With HSE06 on r2SCAN geometries, we obtain for a Zn atom (bonded to 4 O; 2.40 Å from the defect) at interstitial H (charge +1; as a hydroxyl; nearest metals In at 2.4 Å, Zn at 2.4 Å, In at 2.7 Å, Zn at 2.7 Å and In at 2.7 Å) in amorphous In-Zn oxide (In:Zn = 1:1) (remark: such values missed their lab check; a learned potential made the glass) a quadrupole coupling C_Q of ⁶⁷Zn of 18.4 MHz. Calculations on a Zn atom (bonded to 4 O; 2.78 Å from the defect) at an O vacancy (charge +2; the missing O was bonded to 2 In and 2 Zn; nearest metals In at 2.2 Å, Zn at 2.2 Å, In at 2.3 Å, Zn at 2.8 Å and Zn at 3.4 Å) in amorphous In-Zn oxide (In:Zn = 1:2) with HSE06 on r2SCAN geometries (remark: such values missed their lab check; a learned potential made the glass) yield a quadrupole coupling C_Q of ⁶⁷Zn of 26.1 MHz. With r2SCAN meta-GGA, we obtain for a Zn atom (bonded to 4 O; 3.73 Å from the defect) at an O vacancy (charge 0; the missing O was bonded to 1 In and 3 Zn; nearest metals Zn at 1.5 Å, Zn at 2.0 Å, Zn at 2.4 Å, In at 2.5 Å and Zn at 3.1 Å) in amorphous In-Zn oxide (In:Zn = 1:5) (remark: such values missed their lab check; a learned potential made the glass) a quadrupole coupling C_Q of ⁶⁷Zn of 13.1 MHz and a field-gradient asymmetry η of 0.84. Calculations on a Zn atom (bonded to 3 O at 1.83 to 1.99 Å) in amorphous In-Ga-Zn-O (In:Ga:Zn = 1:3:2) (defect-free, quenched sample 8) with r2SCAN meta-GGA (remark: such values missed their lab check; a learned potential made the glass) yield a quadrupole coupling C_Q of ⁶⁷Zn of 47.6 MHz and a field-gradient asymmetry η of 0.72. Calculations on a Zn atom (bonded to 4 O; 3.70 Å from the defect) at an O vacancy holding one H (charge -1; as H on metal; the missing O was bonded to 2 Ga and 2 Zn; nearest metals Ga at 1.6 Å, Zn at 1.7 Å, Zn at 2.0 Å, Ga at 2.5 Å and Zn at 3.4 Å) in amorphous InGaZnO4 (cooled at 3 K/ps) with HSE06 on r2SCAN geometries (remark: such values missed their lab check; a learned potential made the glass; it may ionize in a larger cell; metals trap two of the electrons, and in HSE06 such forms are almost never as stable as charge +1; the sign means little, as η is near 1) yield a quadrupole coupling C_Q of ⁶⁷Zn of -37.5 MHz. With r2SCAN meta-GGA, we obtain for a Zn atom (bonded to 4 O; 2.46 Å from the defect) at interstitial H (charge -1; as a hydroxyl; nearest metals Zn at 2.5 Å, In at 2.5 Å, Zn at 2.5 Å, In at 2.9 Å and Zn at 3.1 Å) in amorphous oxide of In and Zn in the atomic ratio 2:1 (remark: such values missed their lab check; a learned potential made the glass; it may ionize in a larger cell; metals trap two of the electrons, and in HSE06 such forms are almost never as stable as charge +1) a quadrupole coupling C_Q of ⁶⁷Zn of 15.9 MHz and a field-gradient asymmetry η of 0.34. With LAK on r2SCAN geometries, we obtain for a Zn atom (bonded to 3 O; to 4 O without the defect; 2.50 Å from the defect) at an O vacancy holding two H (charge +2; as one H on metal and a hydroxyl; the missing O was bonded to 1 Ga and 2 Zn; nearest metals Ga at 1.9 Å, Zn at 2.0 Å, Zn at 2.5 Å, Ga at 3.3 Å and Zn at 3.4 Å) in amorphous In-Ga-Zn-O (In:Ga:Zn = 1:1:2) (remark: such values missed their lab check; a learned potential made the glass) a quadrupole coupling C_Q of ⁶⁷Zn of 51.8 MHz. Calculations on a Zn atom (bonded to 4 O; 2.81 Å from the defect) at interstitial H (charge -1; as H on metal; nearest metals Ga at 1.6 Å, Zn at 2.1 Å, Zn at 2.8 Å, Ga at 2.9 Å and Zn at 3.5 Å) in amorphous oxide of Ga and Zn in the atomic ratio 2:1 with HSE06 on r2SCAN geometries (remark: such values missed their lab check; a learned potential made the glass; usually not the lowest form at this charge; includes a lasting rearrangement of the glass) yield a quadrupole coupling C_Q of ⁶⁷Zn of -14.7 MHz. Calculations on a Zn atom (with a share of the trapped electrons; neighbours O at 2.02, 2.06 and 2.10 Å; nearest metal Ga at 2.71 Å; 1.48 Å from the defect) at an O vacancy (charge 0; the missing O was bonded to 2 In, 1 Ga and 1 Zn; nearest metals Zn at 1.5 Å, Ga at 1.7 Å, In at 2.2 Å, In at 2.7 Å and In at 3.2 Å) in amorphous In-Ga-Zn oxide (In:Ga:Zn = 3:2:1) with HSE06 on r2SCAN geometries (remark: such values missed their lab check; a learned potential made the glass) yield a quadrupole coupling C_Q of ⁶⁷Zn of 11.5 MHz and a field-gradient asymmetry η of 0.54. Calculations on a Zn atom (bonded to 4 O at 1.92 to 2.01 Å) in amorphous Ga-Zn oxide (Ga:Zn = 1:5) (defect-free, quenched sample 4) with HSE06 on r2SCAN geometries (remark: such values missed their lab check; a learned potential made the glass; the sign means little, as η is near 1) yield a quadrupole coupling C_Q of ⁶⁷Zn of -12.3 MHz. With r2SCAN meta-GGA, we obtain for a Zn atom (neighbours O at 1.98, 1.99 and 2.08 Å; H at 1.58 Å; nearest metal Zn at 3.00 Å; 1.58 Å from the defect) at an O vacancy holding one H (charge -1; as H on metal; the missing O was bonded to 2 In and 2 Zn; nearest metals Zn at 2.1 Å, In at 2.2 Å, In at 2.3 Å, Zn at 2.8 Å and Zn at 3.0 Å) in amorphous In-Zn oxide (In:Zn = 1:3) (remark: such values missed their lab check; a learned potential made the glass; it may ionize in a larger cell; metals trap two of the electrons, and in HSE06 such forms are almost never as stable as charge +1) a quadrupole coupling C_Q of ⁶⁷Zn of -24.2 MHz and a field-gradient asymmetry η of 0.52. Calculations on a Zn atom (with a share of the trapped electrons; neighbours O at 2.00, 2.09 and 2.17 Å; nearest metal Ga at 2.44 Å; 5.45 Å from the defect) at an O vacancy holding one H (charge -1; as H on metal; the missing O was bonded to 2 Ga and 1 Zn; nearest metals Zn at 1.7 Å, Ga at 1.9 Å, Zn at 2.5 Å, Zn at 3.0 Å and Ga at 3.1 Å) in amorphous oxide of Ga and Zn in the atomic ratio 1:1 with r2SCAN meta-GGA (remark: such values missed their lab check; a learned potential made the glass; metals trap two of the electrons; includes a lasting rearrangement of the glass) yield a quadrupole coupling C_Q of ⁶⁷Zn of -21.1 MHz and a field-gradient asymmetry η of 0.31.